- CrPd3 (space group I4/mmm), -2.4% biaxial strain in the (001) plane, other dimensions held: DFT (PBEsol) energy relative to the unstrained cell 21.55 meV/atom, mean in-plane stress, positive in tension -11.13 GPa
- Cd8S5Se2Te (space group P3m1): DFT (PBEsol) energy of formation -0.55 eV per atom
- C4H6N4O3Te2 (space group P-1): HSE06+D3(BJ) volume 12.2 Å³ per atom
- PtTa2Te6 (space group C2/m), at 0.5 GPa: r²SCAN+D3(BJ) density of states within about 0.2 eV of the Fermi level 0.423 states/eV per atom